DFT results

Within HSE06, Bi2Sb2SeTe5 [Cm] is found to have a theoretical smallest valence-to-conduction band gap at the same k-point of 0.197 eV. Within WC, the (001) surface of Cu4TiS4 [I-42m] (20.9 Å film) is found to have an electron affinity of 4.80 eV. Within PBE+D3(BJ), a 2D form of Bi₄S₃Se₃ [C2/m, no. 12] (2-layer stack) is found to have an average distance from each atom to its closest neighbor of 2.806 Å, a vertical distance between the top and bottom atoms of 16.57 Å and an average interlayer spacing of 9.462 Å. Within PBEsol, η-N₃Ta₂ is found to have an average DOS within approximately ±0.4 eV of the Fermi level of 0.275 states/eV per atom. The (112̄0) surface of SeTeZn₂ [P3m1, no. 156] (d_slab = 6.3 Å) was studied in PBEsol+D3(BJ), where its electron affinity equals 3.58 eV. AlGa₃N₂P₂ [P3m1, no. 156] was studied in HSE06, where its theoretical gap between the highest occupied and lowest unoccupied levels equals 0.060 eV. Within PBE, the (0 0 1) surface of hafnium zirconium nitride (HfZrN₂) [Pmmn, no. 59] (d_slab = 11.0 Å) is found to have an average distance from each atom to its closest neighbor of 2.249 Å, a geometric slab thickness excluding atomic radii of 9.652 Å and a minimum nearest-neighbour distance of 2.210 Å. S [P4/mmm, no. 123] was studied in PBE, where its unit-cell edge length a equals 2.606 Å, its lattice parameter c equals 2.538 Å, its ρ_calc equals 3.089 g/cm³, its average distance from each atom to its closest neighbor equals 2.538 Å and its avg. distance from S to its 6 NNs equals 2.583 Å. Experiment gives S (Fddd) a density of 2.1 g/cm³ (293 K). A 2D form of Ga₆Se₅Te was studied in r2SCAN (remark: doubtful), where its electron affinity equals 3.57 eV. silver aluminum selenide (AgAlSe₂) [I2₁2₁2₁, no. 24] (-1.5% biaxial strain in the (100) plane) was studied in r2SCAN, where its theoretical largest gap near EF equals 1.793 eV and its theoretical gap between the highest occupied and lowest unoccupied levels equals 1.793 eV. Experimentally, unstrained AgAlSe2 (chalcopyrite, I-42d) has a band gap of 2.55 eV. Within rev-vdW-DF2, a neutral Ge-on-Sc antisite in Ge₂Sc₂Te₅ [P3̄m1, no. 164] (36 atoms per supercell) is found to have a mean outward NN displacement Δr around the defect of 0.029 Å and a maximum displacement of a host atom from its unrelaxed position of 0.280 Å. The (0 1 0) surface of As₂Ga₂In₃P₃ [Cm, no. 8] (d_slab = 6.2 Å) was studied in PET-MAD-S 1.6 (machine-learned potential), where its surface energy γ equals 0.72 J/m^2. A neutral Mo-on-S antisite in MoSSe [P6̄m2, no. 187] (24 atoms per supercell) was studied in PBE, where its cell spin magnetic moment equals 2 Bohr magnetons and its highest spin moment of any atom equals 1.947 Bohr magnetons. A neutral native N interstitial in indium aluminum nitride (In₅AlN₆) [P3m1, no. 156] (36-atom supercell, referenced to the pure elements) was studied in SevenNet-l3i5+D3(BJ) (machine-learned potential), where its defect formation enthalpy ΔHf equals 1.23 eV. Within r2SCAN0, a 2D form of zinc tungsten oxide (ZnWO₄) [C2/c, no. 15] (1 monolayer) is found to have a VBM depth below vacuum of 9.42 eV. Within r2SCAN, Bi substituting for Ti in TiO2-II [Pbcn] (1 in 8) is found to have a ΔE_sub of 7.81 eV. Within PBEsol, a neutral Al vacancy (5-fold site) in SrAl4 [I4/mmm] (45-atom cell) is found to have an average DOS within approximately ±0.4 eV of the Fermi level of 0.322 states/eV per atom. intermetallic Cu₃AgIn₃Sn [Pmm2, no. 25] was studied in PET-OMat-S (machine-learned potential), where its bulk modulus B equals 63 GPa. Within PBE, a neutral Hf interstitial in HfPtBi [I4mm] (27-atom cell) is found to have an average DOS within approximately ±0.4 eV of the Fermi level of 0.630 states/eV per atom. The (112̄0) surface of yttrium aluminum oxide (YAlO₃) [R3̄c, no. 167] (d_slab = 10.5 Å) was studied in LDA (remark: doubtful: it includes the strain energy of another functional's geometry), where its surface energy γ equals 1.83 J/m^2. The (0 0 1) surface of bismuth fluoride (BiF₃) [Pnma, no. 62] (d_slab = 7.6 Å) was studied in PET-MAD-S 1.6 (machine-learned potential), where its surface energy γ equals 0.51 J/m^2. Within PBE, a Ga-on-Zn substitution in zinc blende TeZn (site fraction 1/16) is found to have a theoretical largest gap near EF of 0.970 eV and a theoretical gap between the highest occupied and lowest unoccupied levels of 0.000 eV. As measured, undoped TeZn (zincblende, F-43m) has a band gap of 2.3 eV. The (0 1 0) surface of indium gallium aluminum arsenide (InGaAlAs₃) [Cm, no. 8] (d_slab = 8.2 Å) was studied in HSE06@PBE, where its theoretical smallest valence-to-conduction band gap at the same k-point equals 1.912 eV. Within PW91, InGaBAlP4 [Pm] is found to have a theoretical Eg of 0.75 eV.